Q: What does r2SCAN meta-GGA give for YAs2P3 [#11]?
A: The volume is 21.7 Å³/atom.

Task: estimate the r²SCAN+rVV10 result for stannite-type HgCu2SiTe4.
Answer: volume 27.5 Å³/atom

Task: estimate the r²SCAN+rVV10 result for Pb2Bi2SiO4(PO4)2 [I212121].
Answer: volume 14.5 Å³/atom

Q: What does r²SCAN+rVV10 give for SnHg2Cl6 [#12]?
A: The volume is 29.2 Å³/atom.

Task: estimate the r2SCAN meta-GGA result for Be2Na2AsP [#99].
Answer: volume 16.4 Å³/atom

Q: What does r2SCAN meta-GGA give for Sn7HfBa8O24 [#123]?
A: The volume is 14.2 Å³/atom.

Q: What does r²SCAN+rVV10 give for Sb3AsO6 [#4]?
A: The volume is 16.7 Å³/atom.

Task: estimate the r²SCAN+U result for PtNiTl2O6 [#146].
Answer: volume 11.9 Å³/atom